Relaxed structures from a DFT study of these cases:
- C on O's site with added H near the interface of amorphous SiO2 on amorphous InGaZnO4
- C on O's site near the interface of amorphous SiO2 on amorphous InGaZnO4

They can include metastable forms and reference structures, such as a clean host or a free molecule. Learned potentials proposed many of the starting structures, and made any amorphous part.

A periodic cell (CGa20HIn20O149Si35Zn20, charge +3), relaxed in r2SCAN:
246
Lattice="11 0 0 0 11 0 0 0 26.3236" pbc="T T T"
O 7.469 9.5 0.07
O 6.763 1.615 0.165
Si 9.136 9.854 0.206
O 4.638 10.08 0.208
Zn 0.465 5.704 0.426
O 4.733 3.391 0.471
O 1.645 7.343 0.54
Ga 6.303 10.928 0.602
Zn 8.73 2.037 0.7
O 2.095 2.402 0.706
O 9.578 5.918 0.811
O 1.982 10.312 0.779
In 5.369 5.359 0.882
O 10.102 8.804 0.995
O 9.055 0.186 1.148
H 6.67 7.728 1.417
Zn 2.488 3.855 1.919
Ga 0.993 8.69 1.851
C 6.283 6.946 2.1
In 1.859 0.922 2.21
O 8.839 3.208 2.232
O 0.787 4.719 2.203
In 9.101 7.3 2.164
Zn 4.471 9.316 2.233
O 6.259 10.586 2.382
O 3.954 4.985 2.546
O 2.704 8.395 2.816
Ga 10.485 3.566 2.921
O 7.288 6.465 2.92
O 5.324 7.615 2.924
Zn 8.193 10.683 2.911
O 0.287 1.922 3.179
O 0.015 7.437 3.15
O 0.772 10.177 3.16
O 3.55 10.895 3.164
O 5.855 2.387 3.28
Zn 3.539 6.727 3.396
O 8.553 8.909 3.449
O 2.952 2.661 3.603
Zn 7.721 2.647 3.651
Ga 4.583 3.609 3.666
Zn 0.723 5.813 4.032
In 5.344 0.519 4.119
Ga 2.35 9.8 4.143
O 8.497 0.904 4.387
Zn 6.921 8.197 4.427
O 10.243 4.508 4.557
In 10.697 0.606 4.703
O 2.459 6.093 4.892
In 10.002 8.27 4.886
O 5.83 9.704 4.979
O 1.83 0.438 5.335
O 4.797 4.417 5.329
Ga 2.7 2.051 5.375
O 8.307 7.142 5.413
O 7.408 3.277 5.544
In 8.272 5.164 5.677
O 2.845 8.904 5.668
O 4.45 1.552 5.789
O 10.751 9.865 5.867
O 0.183 6.935 6.088
O 1.963 3.533 6.319
Zn 10.915 3.718 6.349
Ga 3.261 4.963 6.271
O 10.304 1.865 6.383
Zn 4.806 8.946 6.397
In 8.193 1.401 6.51
Ga 1.941 7.461 6.451
Ga 5.754 3.522 6.724
O 6.208 7.863 7.183
O 9.562 4.904 7.33
In 2.004 10.423 7.275
O 3.096 6.375 7.414
O 8.223 10.502 7.379
O 6.246 1.798 7.548
O 6.777 4.927 7.557
Ga 4.566 0.933 7.707
Ga 10.261 6.646 7.712
Zn 10.081 9.845 7.719
O 4.15 3.866 7.849
O 4.173 10.123 7.778
O 2.759 1.351 7.888
Ga 7.529 8.879 7.928
O 1.533 8.521 8.046
O 9.245 8.098 8.155
Ga 2.441 3.067 8.398
Zn 10.495 1.666 8.49
O 8.609 2.291 8.486
Zn 5.79 6.632 8.585
O 0.4 10.966 8.559
Ga 8.029 4.079 8.694
O 0.604 3.274 8.778
O 0.524 6.095 8.905
Ga 6.819 1.53 9.436
In 2.367 7.036 9.416
O 4.367 7.695 9.589
O 5.031 0.81 9.658
O 6.92 9.21 9.657
Ga 10.838 4.63 9.794
O 6.65 3.365 9.89
Zn 4.842 4.096 9.881
In 4.822 9.669 9.92
O 9.01 5.006 9.955
O 3.123 3.045 10.188
Zn 0.941 9.77 10.161
O 6.331 6.168 10.466
O 3.553 5.551 10.572
O 2.87 10.214 10.805
O 7.666 0.778 10.86
O 10.304 10.485 10.907
In 8.375 9.74 11.05
In 3.148 1.212 11.095
O 1.408 8.081 11.084
Ga 7.98 5.913 11.282
O 9.775 2.628 11.443
O 0.579 5.016 11.42
Ga 4.797 6.767 11.381
Zn 2.402 4.295 11.541
O 8.988 7.389 11.696
Ga 10.582 1.02 11.936
In 7.741 2.665 11.908
O 1.283 1.73 12.021
O 4.809 8.586 12.055
O 5.673 2.542 12.312
In 0.173 6.986 12.389
O 7.613 4.678 12.594
Zn 10.559 3.929 12.7
In 2.723 9.003 12.799
O 7.628 9.56 12.968
O 3.598 1.168 13.138
O 4.593 5.789 13.087
O 2.215 6.925 13.373
O 9.921 0.143 13.475
O 2.497 4.219 13.468
Si 5.123 1.594 13.552
Zn 8.548 7.945 13.623
Ga 5.777 9.255 13.583
O 5.938 0.193 13.67
O 10.212 5.603 13.675
O 10.444 8.477 13.717
O 1.378 10.267 13.755
In 5.98 4.293 13.935
Si 3.134 5.683 13.905
Zn 7.905 0.242 14.006
In 1.905 2.122 14.07
O 8.213 2.171 14.063
O 10.848 2.752 14.187
Si 10.855 9.974 14.182
O 6.609 7.742 14.357
O 4.073 9.252 14.526
O 5.163 2.597 14.787
Si 9.46 2.633 15.035
Si 9.75 5.551 15.23
O 8.639 6.746 15.433
O 3.429 5.711 15.485
O 9.088 4.119 15.57
O 6.379 5.335 15.586
Si 6.978 6.788 15.631
O 10.403 10.107 15.749
O 2.081 2.105 16.042
Si 4.024 9.729 16.101
O 0.03 5.798 16.158
O 9.714 1.626 16.267
O 5.388 10.584 16.27
O 7.903 10.829 16.406
O 2.735 10.598 16.5
Si 9.514 0.076 16.687
O 4.367 3.751 17.006
Si 3.575 5.135 17.002
O 6.59 7.511 17.012
O 4.134 8.488 17.116
Si 6.508 0.201 17.233
Si 2.454 1.062 17.186
O 6.302 1.796 17.386
O 2.077 4.975 17.608
Si 0.58 5.575 17.651
Si 4.961 2.571 17.91
Si 5.202 7.524 17.855
O 3.785 1.464 18.045
O 4.448 6.112 17.958
O 9.881 10.826 18.227
O 1.246 0.959 18.258
O 0.6 7.042 18.337
O 10.585 4.605 18.493
O 6.478 10.518 18.7
Si 10.895 0.766 19.094
O 10.048 2.131 19.323
O 5.387 3.224 19.342
O 5.683 8.058 19.31
O 2.629 8.087 19.704
Si 10.361 3.639 19.767
Si 1.148 7.426 19.79
Si 5.877 9.573 19.861
O 3.154 4.258 20.301
O 4.385 9.974 20.38
O 0.255 0.109 20.52
O 0.167 8.482 20.521
Si 4.716 3.995 20.569
O 0.706 3.538 20.654
O 9.172 4.226 20.742
O 1.24 6.094 20.699
O 5.367 5.457 20.888
Si 3.355 8.859 20.933
Si 1.793 4.631 21.061
O 6.806 9.616 21.18
Si 0.618 9.793 21.365
O 2.192 9.64 21.75
O 4.869 3.103 21.913
O 4.088 7.71 21.858
Si 5.057 6.443 22.12
O 6.121 0.885 22.343
Si 8.824 3.993 22.293
O 7.453 3.189 22.499
O 6.499 7.026 22.602
Si 6.741 10.421 22.589
O 2.007 4.605 22.66
Si 6.046 2.423 22.764
O 10.832 9.853 22.765
O 10.079 3.294 23.031
O 8.29 10.653 23.022
O 8.612 5.424 23.17
O 8.912 8.101 23.198
O 4.423 5.549 23.361
Si 7.885 6.886 23.392
Si 9.434 9.632 23.481
O 5.911 9.687 23.768
Si 2.979 4.964 23.868
O 5.658 2.555 24.332
Si 10.625 3.231 24.557
O 0.838 2.177 24.715
O 2.368 6.216 24.73
O 3.013 3.62 24.803
O 7.471 6.852 24.985
O 9.716 9.956 25.048
O 10.943 4.739 25.108
O 2.822 8.969 25.05
O 3.059 0.813 25.183
In 5.95 8.331 25.224
Si 2.307 2.272 25.4
O 9.297 2.873 25.441
In 8.726 5.028 25.547
Si 2.791 7.449 25.678
Si 5.963 2.919 25.861
Si 3.08 10.348 25.897
O 6.895 4.26 26.008
O 4.384 7.185 26.105

A periodic cell (CGa20HIn20O149Si35Zn20, charge +3), relaxed in r2SCAN:
246
Lattice="11 0 0 0 11 0 0 0 26.3236" pbc="T T T"
Si 9.387 10.131 0.022
O 7.753 10.071 0.196
O 4.691 10.294 0.151
O 9.903 0.63 0.441
O 6.764 1.804 0.352
Zn 0.384 5.746 0.418
O 4.558 3.357 0.492
O 1.581 7.386 0.523
Zn 8.725 2.181 0.592
O 1.825 2.352 0.608
Ga 6.278 0.095 0.75
In 4.956 5.389 0.669
O 1.985 10.287 0.75
O 9.436 6.052 0.852
H 6.516 7.882 0.931
O 10.232 9.18 1.062
In 0.72 0.759 1.507
In 9.127 7.679 1.933
Ga 1.148 8.713 1.875
O 8.84 3.323 2.132
Zn 2.155 3.394 2.147
O 0.789 4.8 2.149
C 6.916 5.648 2.26
O 6.165 10.713 2.519
O 4.383 5.546 2.649
Zn 4.612 9.485 2.721
O 2.804 8.582 2.84
Ga 10.425 3.724 2.904
O 0.371 2.119 3.072
O 0.007 7.551 3.088
O 0.68 10.305 3.119
O 5.842 2.779 3.186
O 7.361 5.494 3.291
O 3.639 0.085 3.408
Zn 7.728 2.664 3.548
O 8.256 8.611 3.508
Ga 4.67 4.071 3.72
Zn 3.687 7.059 3.75
O 3.061 3.16 3.756
Zn 7.673 10.391 3.771
Zn 0.786 5.915 3.955
Ga 2.269 10.137 4.107
In 5.268 1.034 4.162
O 8.618 1.02 4.152
O 5.174 8.267 4.328
O 10.321 4.58 4.557
In 10.688 0.782 4.659
O 2.434 6.185 4.929
In 9.957 8.254 4.859
Zn 6.84 7.675 4.983
Ga 2.675 2.266 5.334
O 1.736 0.697 5.382
O 4.901 4.741 5.438
O 8.446 6.877 5.439
O 6.486 10.799 5.356
O 7.348 3.201 5.492
O 2.431 9.15 5.628
O 10.085 10.071 5.737
In 8.409 4.917 5.836
O 4.414 1.964 5.886
Zn 5.143 9.349 6.037
O 0.188 7.118 6.13
O 10.174 2.015 6.292
Ga 3.278 5.096 6.338
In 8.045 1.256 6.365
O 1.999 3.651 6.412
Zn 0.027 3.781 6.382
Ga 1.929 7.628 6.5
Ga 5.694 3.536 6.735
O 6.356 8.022 7.053
In 2.118 10.548 7.298
O 9.756 4.941 7.399
O 3.063 6.523 7.428
O 4.258 10.197 7.455
O 6.267 1.884 7.564
O 6.851 4.902 7.597
Ga 10.28 6.736 7.722
Zn 10.049 10.007 7.711
Ga 4.682 0.951 7.794
O 4.168 4.027 7.921
O 8.068 10.75 7.91
O 2.9 1.367 8.139
O 9.288 8.229 8.092
Ga 7.562 8.959 8.08
O 1.597 8.671 8.196
O 0.419 0.102 8.407
Zn 10.52 1.786 8.362
O 8.649 2.286 8.448
Ga 2.547 3.126 8.48
Zn 5.846 6.663 8.499
O 0.702 3.321 8.809
Ga 7.96 3.974 8.822
O 0.508 6.234 8.974
Ga 7.132 1.242 9.314
In 2.428 7.054 9.447
O 4.47 7.659 9.521
O 5.279 0.594 9.607
Ga 10.844 4.689 9.73
O 6.98 8.92 9.815
O 6.705 3.145 9.946
Zn 4.977 4.059 9.994
O 9.005 4.985 9.954
In 4.931 9.579 10.04
Zn 1.015 9.655 10.023
O 3.26 3.034 10.271
O 6.289 5.96 10.447
O 3.507 5.571 10.598
O 2.938 10.152 10.736
O 10.385 10.348 10.779
O 7.793 0.599 10.91
In 3.115 1.149 11.039
In 8.49 9.555 11.141
O 1.479 8.04 11.151
Ga 7.96 5.822 11.31
O 9.746 2.542 11.386
O 0.575 4.954 11.395
Ga 4.814 6.666 11.404
Zn 2.407 4.264 11.553
O 8.964 7.309 11.712
Ga 10.563 0.92 11.789
O 1.26 1.649 11.939
In 7.71 2.531 11.877
O 4.821 8.475 12.067
O 5.661 2.461 12.34
In 0.229 6.886 12.398
Zn 10.524 3.834 12.626
O 7.611 4.564 12.597
In 2.721 8.929 12.815
O 7.646 9.432 13.041
O 3.573 1.069 13.091
O 4.606 5.667 13.098
O 9.915 0.039 13.339
O 2.235 6.836 13.415
Si 5.09 1.483 13.545
O 2.486 4.132 13.476
O 5.914 0.08 13.619
O 10.186 5.514 13.63
Ga 5.789 9.14 13.615
Zn 8.573 7.82 13.677
O 10.473 8.398 13.668
O 1.384 10.227 13.741
Si 3.147 5.579 13.925
Zn 7.89 0.157 13.963
In 1.869 2.007 14.008
O 8.197 2.069 14.048
In 5.989 4.151 13.957
O 10.832 2.671 14.132
Si 10.849 9.913 14.109
O 6.579 7.61 14.386
O 4.075 9.158 14.531
O 5.136 2.457 14.804
Si 9.456 2.543 14.993
Si 9.755 5.445 15.191
O 8.646 6.643 15.426
O 9.083 4.023 15.539
O 3.456 5.607 15.503
O 6.402 5.196 15.605
Si 6.976 6.659 15.649
O 10.355 10.039 15.662
O 2.112 1.999 15.973
O 0.062 5.681 16.084
Si 4.031 9.638 16.108
O 9.723 1.543 16.225
O 5.38 10.518 16.269
O 7.885 10.76 16.383
O 2.723 10.482 16.497
Si 9.497 10.997 16.636
Si 3.58 5.046 17.026
O 6.615 7.368 17.046
Si 2.451 0.969 17.136
O 4.378 3.667 17.052
O 4.181 8.4 17.118
Si 6.507 0.121 17.236
O 6.299 1.712 17.42
O 2.07 4.886 17.612
Si 0.575 5.497 17.597
Si 4.945 2.464 17.94
Si 5.224 7.43 17.883
O 3.77 1.353 18.018
O 4.435 6.035 17.988
O 1.225 0.91 18.186
O 0.592 6.988 18.231
O 9.882 10.739 18.168
O 10.537 4.568 18.433
O 6.513 10.419 18.697
Si 10.873 0.718 19.014
O 10.015 2.077 19.218
O 5.705 7.981 19.335
O 5.325 3.062 19.408
O 2.614 8.081 19.584
Si 10.271 3.588 19.688
Si 1.149 7.39 19.676
Si 5.888 9.508 19.874
O 3.062 4.043 20.349
O 4.381 9.925 20.324
O 0.233 0.083 20.447
O 0.161 8.441 20.407
O 0.576 3.531 20.632
Si 4.632 3.839 20.62
O 9.026 4.121 20.62
O 1.282 6.055 20.577
Si 3.328 8.818 20.841
O 5.232 5.33 20.879
Si 1.711 4.576 21.023
O 6.76 9.595 21.23
Si 0.605 9.751 21.256
O 2.174 9.612 21.652
O 3.996 7.643 21.77
O 4.816 2.98 21.986
Si 4.961 6.384 22.066
Si 8.713 3.943 22.188
O 7.41 3.043 22.463
O 6.413 6.957 22.463
O 6.026 0.75 22.58
O 1.868 4.636 22.637
O 10.82 9.799 22.652
Si 6.734 10.307 22.694
Si 6.005 2.327 22.843
O 10.029 3.36 22.926
O 8.875 8.024 22.852
O 8.472 5.374 23.008
O 8.3 10.596 23.053
Si 7.819 6.867 23.194
O 4.318 5.529 23.336
Si 9.426 9.484 23.329
Si 2.854 5.007 23.828
O 6.06 9.428 23.871
O 5.671 2.564 24.42
Si 10.491 3.367 24.468
O 0.679 2.28 24.642
O 2.272 6.28 24.686
O 2.892 3.67 24.789
O 7.568 6.908 24.821
O 9.748 9.519 24.92
O 2.91 0.848 25.126
O 10.808 4.855 25.093
O 2.888 9.004 25.078
Si 2.159 2.309 25.321
O 9.083 3.083 25.287
In 8.576 5.173 25.514
In 6.189 8.408 25.581
Si 2.734 7.485 25.659
Si 5.878 2.995 25.942
Si 3.131 10.414 25.895
O 6.664 4.45 26.048
O 4.282 7.127 26.141

A periodic cell (CGa20HIn20O149Si35Zn20, charge +1), relaxed in r2SCAN:
246
Lattice="11 0 0 0 11 0 0 0 26.3236" pbc="T T T"
Si 9.383 10.063 0.141
O 7.733 10.13 0.153
O 4.7 10.229 0.178
O 6.72 1.832 0.402
Zn 0.516 5.66 0.376
O 9.95 0.531 0.618
Zn 8.741 2.095 0.625
O 1.953 2.344 0.613
O 4.618 3.601 0.561
O 1.636 7.335 0.553
O 9.659 6.011 0.711
O 1.958 10.24 0.719
Ga 6.26 0.105 0.763
In 5.435 5.615 1
H 6.678 7.91 0.956
O 10.06 8.976 1.151
In 0.864 0.777 1.589
Zn 2.716 3.707 1.834
Ga 0.993 8.606 1.882
In 8.872 7.395 1.997
O 0.942 4.679 2.123
O 8.919 3.247 2.169
C 7.12 5.958 2.509
O 6.108 10.698 2.521
O 4.024 5.346 2.602
Zn 4.56 9.416 2.693
O 2.703 8.499 2.846
Ga 10.568 3.625 2.853
O 10.941 7.408 3.072
O 0.635 10.205 3.105
O 0.361 1.996 3.191
O 5.87 2.716 3.211
O 3.538 0.006 3.32
Zn 7.745 2.62 3.542
O 3.147 3.002 3.646
O 6.936 5.383 3.587
Ga 4.727 4.046 3.725
Zn 3.639 6.971 3.688
O 8.269 8.687 3.655
Zn 0.829 5.834 3.85
Zn 7.529 10.386 3.852
In 5.116 1.015 4.108
Ga 2.222 10.017 4.089
O 5.137 8.174 4.234
O 8.551 0.965 4.283
O 10.327 4.52 4.506
In 10.64 0.689 4.697
In 9.993 8.219 4.799
O 2.382 6.172 4.944
Zn 6.872 7.724 4.915
Ga 2.591 2.245 5.214
O 1.732 0.633 5.37
O 4.81 4.694 5.449
O 6.252 10.772 5.361
In 8.393 4.954 5.524
O 7.304 3.208 5.55
O 8.47 6.949 5.604
O 2.62 9.096 5.646
O 10.556 9.905 5.776
O 4.302 1.901 5.907
Zn 4.956 9.285 5.995
O 0.162 7.048 6.137
O 10.146 1.934 6.345
Ga 3.185 5.051 6.316
In 7.977 1.295 6.41
O 1.909 3.601 6.357
Zn 10.918 3.72 6.378
Ga 1.898 7.588 6.462
Ga 5.663 3.575 6.735
O 6.25 8.02 6.982
O 9.531 4.866 7.329
In 2.021 10.526 7.251
O 3.034 6.483 7.423
O 6.175 1.886 7.597
O 6.692 4.965 7.616
Ga 10.149 6.653 7.647
O 4.237 10.172 7.582
O 8.218 10.599 7.594
Ga 4.552 0.99 7.689
Zn 10.082 9.861 7.668
O 4.064 3.971 7.901
Ga 7.53 8.929 7.932
O 1.553 8.648 8.149
O 2.779 1.319 8.164
O 9.222 8.138 8.197
Zn 10.396 1.697 8.387
Ga 2.425 3.086 8.429
Zn 5.757 6.662 8.407
O 0.361 0.04 8.474
O 8.53 2.289 8.466
Ga 7.978 4.076 8.668
O 0.584 3.278 8.777
O 0.446 6.158 8.876
Ga 6.865 1.504 9.411
In 2.344 7.035 9.4
O 4.4 7.668 9.49
O 5.075 0.747 9.659
Ga 10.811 4.664 9.737
O 6.879 9.108 9.654
In 4.796 9.645 9.786
O 6.643 3.34 9.928
Zn 4.858 4.141 9.864
O 8.98 4.972 9.946
Zn 0.954 9.698 10.004
O 3.152 3.076 10.228
O 6.308 6.13 10.425
O 3.508 5.598 10.577
O 2.871 10.162 10.725
O 10.328 10.383 10.842
O 7.696 0.737 10.86
In 3.146 1.17 10.967
In 8.384 9.676 10.968
O 1.416 8.05 11.098
Ga 7.948 5.886 11.253
Ga 4.802 6.757 11.335
O 9.783 2.578 11.419
O 0.564 4.994 11.38
Zn 2.399 4.304 11.535
O 8.981 7.347 11.675
Ga 10.582 0.946 11.827
In 7.752 2.675 11.851
O 1.282 1.648 11.953
O 4.783 8.538 12.034
O 5.714 2.521 12.34
In 0.17 6.941 12.366
O 7.609 4.669 12.593
Zn 10.586 3.871 12.659
In 2.714 8.967 12.743
O 7.603 9.507 12.886
O 3.611 1.119 13.038
O 4.583 5.746 13.076
O 9.929 0.093 13.398
O 2.204 6.89 13.398
Si 5.111 1.549 13.529
O 2.475 4.185 13.459
Ga 5.77 9.213 13.545
Zn 8.538 7.913 13.585
O 5.932 0.149 13.668
O 10.224 5.544 13.653
O 10.434 8.432 13.693
O 1.382 10.222 13.74
Zn 7.912 0.225 13.81
In 5.957 4.237 13.906
Si 3.13 5.642 13.901
In 1.911 2.042 13.984
O 8.219 2.127 14.023
Si 10.85 9.934 14.135
O 10.861 2.701 14.163
O 6.635 7.737 14.373
O 4.082 9.213 14.509
O 5.096 2.546 14.773
Si 9.466 2.575 14.995
Si 9.756 5.486 15.201
O 8.653 6.684 15.423
O 9.087 4.057 15.541
O 6.375 5.296 15.55
O 3.44 5.642 15.487
Si 6.993 6.741 15.62
O 10.386 10.07 15.697
O 2.134 2.036 15.956
O 0.041 5.706 16.135
Si 4.044 9.677 16.085
O 9.702 1.572 16.235
O 5.391 10.546 16.29
O 2.737 10.524 16.482
O 7.904 10.755 16.461
Si 9.508 0.023 16.66
Si 3.593 5.089 17.01
O 6.617 7.431 17.025
Si 2.472 1.01 17.121
O 4.408 3.718 17.058
O 4.17 8.437 17.099
Si 6.517 0.15 17.257
O 6.317 1.75 17.396
O 2.089 4.909 17.61
Si 0.587 5.505 17.631
Si 4.969 2.502 17.931
Si 5.228 7.484 17.866
O 3.79 1.396 18.002
O 4.446 6.085 17.968
O 1.254 0.958 18.18
O 9.927 10.764 18.188
O 0.612 6.992 18.278
O 10.581 4.559 18.489
O 6.477 10.495 18.741
Si 10.93 0.721 19.041
O 10.068 2.07 19.288
O 5.713 8.036 19.319
O 5.357 3.064 19.41
O 2.641 8.073 19.636
Si 1.177 7.381 19.724
Si 10.318 3.585 19.755
Si 5.887 9.548 19.908
O 0.334 0.052 20.447
O 3.101 4.027 20.356
O 4.38 9.927 20.39
O 0.183 8.42 20.463
Si 4.671 3.821 20.641
O 1.319 6.039 20.604
O 0.625 3.531 20.694
O 9.065 4.107 20.677
O 5.271 5.311 20.888
Si 3.36 8.788 20.908
Si 1.772 4.572 21.07
O 6.776 9.638 21.251
Si 0.635 9.732 21.311
O 2.194 9.552 21.733
O 4.069 7.612 21.799
O 4.85 2.949 21.997
Si 5.037 6.35 22.101
Si 8.757 3.912 22.251
O 6.511 6.905 22.444
O 7.416 3.068 22.522
O 6.062 0.759 22.687
O 1.969 4.658 22.666
O 10.823 9.828 22.683
Si 6.753 10.3 22.748
Si 6.017 2.342 22.927
O 10.052 3.244 22.943
O 8.934 8.012 22.935
O 8.577 5.355 23.067
O 8.317 10.571 23.114
Si 7.879 6.843 23.26
O 4.411 5.486 23.36
Si 9.46 9.483 23.423
Si 2.961 4.937 23.887
O 6.065 9.369 23.866
O 5.65 2.622 24.483
Si 10.569 3.234 24.48
O 0.741 2.123 24.633
O 2.967 3.537 24.737
O 2.408 6.172 24.8
O 7.584 6.868 24.861
O 10.968 4.709 25.035
O 9.808 9.553 24.998
O 2.977 0.761 25.115
O 2.934 8.917 25.096
Si 2.216 2.21 25.318
O 9.186 2.967 25.325
In 8.713 5.099 25.513
In 6.213 8.397 25.619
Si 2.844 7.415 25.752
Si 3.138 10.332 25.909
Si 5.889 3.088 26.01
O 6.829 4.42 26.058
O 4.394 7.131 26.238

A periodic cell (CGa20HIn20O149Si35Zn20, charge +4, net moment 1 μB), relaxed in r2SCAN:
246
Lattice="11 0 0 0 11 0 0 0 26.3236" pbc="T T T"
O 7.451 9.451 0.069
O 6.754 1.586 0.165
Si 9.12 9.814 0.199
O 4.619 10.055 0.208
O 4.683 3.327 0.434
Zn 0.489 5.65 0.436
O 1.666 7.309 0.569
Ga 6.292 10.891 0.58
Zn 8.738 1.995 0.687
O 2.083 2.372 0.696
In 5.248 5.327 0.754
O 1.961 10.255 0.755
O 9.608 5.842 0.87
O 10.091 8.767 0.987
O 9.031 0.144 1.148
H 6.586 7.728 1.334
Ga 1.012 8.668 1.849
Zn 2.516 3.803 1.943
C 6.289 7.047 2.149
In 1.822 0.876 2.164
O 8.868 3.16 2.219
O 0.828 4.69 2.212
In 9.124 7.266 2.162
Zn 4.469 9.354 2.241
O 6.227 10.566 2.372
O 4.025 5.017 2.498
O 7.212 6.273 2.646
O 2.758 8.401 2.81
Ga 10.506 3.542 2.912
Zn 8.172 10.636 2.905
O 5.381 7.601 2.966
O 0.036 7.418 3.147
O 0.778 10.145 3.147
O 0.317 1.901 3.186
O 5.876 2.404 3.245
O 3.526 10.929 3.154
Zn 3.498 6.714 3.393
O 8.493 8.837 3.432
Zn 7.749 2.603 3.641
O 2.994 2.717 3.621
Ga 4.63 3.64 3.675
In 5.326 0.56 4.099
Zn 0.712 5.776 4.06
Ga 2.353 9.817 4.152
O 8.499 0.853 4.375
O 10.246 4.464 4.552
In 10.697 0.595 4.707
Zn 6.958 8.318 4.674
O 2.465 6.064 4.883
In 10.007 8.231 4.872
O 5.764 9.741 4.992
O 8.297 7.03 5.221
O 1.841 0.436 5.333
O 4.835 4.45 5.328
Ga 2.706 2.059 5.374
O 7.401 3.215 5.535
In 8.268 5.095 5.71
O 2.849 8.892 5.655
O 4.468 1.587 5.787
O 10.759 9.832 5.829
O 0.186 6.897 6.065
O 1.97 3.538 6.323
Ga 3.286 4.958 6.284
O 10.302 1.839 6.385
Zn 10.93 3.686 6.364
Ga 1.942 7.448 6.438
Zn 4.77 8.934 6.43
In 8.195 1.379 6.522
Ga 5.75 3.488 6.721
O 6.251 7.873 7.128
O 9.584 4.878 7.325
In 2.009 10.417 7.286
O 8.25 10.462 7.327
O 3.136 6.397 7.394
O 6.798 4.902 7.532
O 6.247 1.773 7.567
Ga 4.565 0.929 7.726
Ga 10.292 6.607 7.712
Zn 10.11 9.803 7.694
O 4.154 3.865 7.837
O 4.163 10.123 7.796
O 2.76 1.355 7.867
O 1.513 8.5 8.01
Ga 7.541 8.886 7.961
O 9.244 8.057 8.074
Ga 2.438 3.063 8.405
Zn 10.486 1.64 8.519
O 8.608 2.278 8.494
Zn 5.787 6.649 8.559
O 0.398 10.942 8.552
Ga 8.028 4.065 8.712
O 0.599 3.249 8.784
O 0.56 6.054 8.887
In 2.372 7.052 9.41
Ga 6.803 1.535 9.464
O 4.378 7.715 9.564
O 5.018 0.813 9.675
O 6.933 9.231 9.667
Ga 10.842 4.61 9.806
O 6.644 3.374 9.889
Zn 4.843 4.112 9.892
O 9.017 5.027 9.938
In 4.822 9.68 9.963
O 3.127 3.057 10.185
Zn 0.936 9.803 10.203
O 6.335 6.182 10.438
O 3.558 5.569 10.563
O 2.866 10.233 10.827
O 7.658 0.79 10.88
O 10.299 10.541 10.902
In 3.151 1.234 11.124
O 1.403 8.092 11.066
In 8.384 9.764 11.087
Ga 7.982 5.932 11.271
O 9.773 2.661 11.44
O 0.583 5.031 11.422
Ga 4.808 6.777 11.376
Zn 2.406 4.314 11.542
O 8.982 7.416 11.683
In 7.74 2.675 11.934
Ga 10.585 1.059 11.958
O 1.288 1.768 12.031
O 4.817 8.6 12.049
O 5.665 2.55 12.305
In 0.177 7.004 12.386
O 7.603 4.699 12.581
Zn 10.558 3.956 12.709
In 2.728 9.022 12.819
O 7.635 9.576 12.997
O 4.598 5.808 13.078
O 3.596 1.187 13.163
O 2.22 6.947 13.365
O 9.916 0.163 13.477
O 2.501 4.244 13.468
Si 5.127 1.612 13.559
Zn 8.551 7.949 13.629
Ga 5.784 9.267 13.594
O 5.939 0.208 13.673
O 10.197 5.631 13.667
O 10.445 8.498 13.704
O 1.374 10.287 13.751
In 5.985 4.319 13.945
Si 3.141 5.706 13.903
Zn 7.9 0.257 14.053
In 1.909 2.156 14.09
O 8.214 2.191 14.074
O 10.847 2.768 14.184
Si 10.851 9.993 14.182
O 6.605 7.741 14.349
O 4.08 9.268 14.533
O 5.181 2.618 14.789
Si 9.464 2.654 15.045
Si 9.754 5.576 15.23
O 8.643 6.771 15.439
O 3.444 5.735 15.48
O 9.098 4.143 15.573
O 6.392 5.349 15.601
Si 6.981 6.807 15.637
O 10.397 10.119 15.747
O 2.076 2.138 16.061
O 0.049 5.826 16.137
Si 4.028 9.753 16.11
O 9.722 1.642 16.27
O 5.394 10.604 16.279
O 7.904 10.854 16.413
O 2.742 10.631 16.495
Si 9.519 0.092 16.693
O 4.374 3.769 17
Si 3.585 5.155 16.998
O 6.587 7.544 17.007
O 4.129 8.513 17.126
Si 6.51 0.221 17.249
Si 2.457 1.087 17.198
O 6.304 1.815 17.406
O 2.086 4.998 17.601
Si 0.589 5.598 17.633
Si 4.964 2.599 17.919
Si 5.202 7.546 17.855
O 4.457 6.13 17.956
O 3.786 1.492 18.058
O 9.887 10.837 18.231
O 1.254 0.966 18.27
O 0.602 7.061 18.327
O 10.589 4.62 18.461
O 6.479 10.533 18.715
Si 10.896 0.783 19.098
O 10.047 2.149 19.31
O 5.383 3.271 19.346
O 5.682 8.069 19.314
Si 10.378 3.658 19.736
O 2.625 8.084 19.718
Si 1.133 7.446 19.785
Si 5.87 9.582 19.867
O 3.18 4.369 20.331
O 4.378 9.98 20.39
O 0.246 0.14 20.535
O 0.155 8.516 20.5
O 0.738 3.549 20.603
Si 4.733 4.045 20.579
O 9.204 4.255 20.724
O 1.192 6.121 20.71
O 5.429 5.486 20.937
Si 3.345 8.868 20.941
Si 1.781 4.668 21.051
O 6.789 9.608 21.199
Si 0.609 9.813 21.36
O 2.182 9.651 21.755
O 4.862 3.131 21.915
O 4.077 7.722 21.88
Si 5.039 6.456 22.156
O 6.117 0.906 22.315
Si 8.833 3.999 22.261
O 7.46 3.196 22.442
Si 6.731 10.448 22.584
Si 6.055 2.444 22.735
O 1.952 4.614 22.66
O 6.439 7.061 22.756
O 10.822 9.852 22.764
O 10.073 3.29 23.016
O 8.28 10.663 23.027
O 8.598 5.418 23.153
O 8.888 8.106 23.203
O 4.38 5.538 23.369
Si 7.897 6.869 23.422
Si 9.423 9.636 23.474
O 5.885 9.771 23.796
Si 2.945 4.923 23.858
O 5.711 2.584 24.317
Si 10.592 3.21 24.546
O 0.792 2.145 24.73
O 2.989 3.56 24.763
O 2.356 6.143 24.788
O 7.524 6.828 25.035
O 2.839 8.91 25.043
O 9.7 9.943 25.048
O 10.914 4.71 25.122
In 5.963 8.304 25.125
O 3.023 0.768 25.167
Si 2.276 2.229 25.385
O 9.243 2.861 25.417
In 8.716 5.003 25.595
Si 2.788 7.404 25.687
Si 5.956 2.886 25.864
Si 3.07 10.305 25.88
O 6.853 4.265 26.088
O 4.409 7.141 26.091
